methylated amorphous SiO2 with 2.8 × 10¹⁴ Si-CH3/cm² and 1.4 × 10¹⁴ OH/cm² (SiOCH model), reaction O-H* + Ru(PhEt)(Et-chd) → O-Ru(PhEt)(Et-chd·H)* (Ru(PhEt)(Et-chd) = (1-ethyl-1,4-cyclohexadiene)(ethylbenzene)ruthenium) at a full inhibitor layer of acetic acid (bound by AcOH + OH* → C2H3O2* + H2O; 0.7 per nm²), supercell area of 1.45 nm²
functional: HSE06-D3(BJ)//r²SCAN+rVV10
remark: not checked against measurements; one patch of a glass that a learned potential made; the slab may have a lower form
transition-state energy relative to the separated reactants: 1.13 eV
ΔETS = ETS(with inhibitor) − ETS(without inhibitor), best site on each surface: 0.63 eV
reaction energy before product desorption, relative to the separated reactants: 0.24 eV